Calculated properties

Crystal & Space group & System & Functional & WF [eV] \\
\hline
CaNi4Sn6(001) surface & I-42m, No. 121 & thickness t = 9.4 Å & SOGGA & 4.4 \\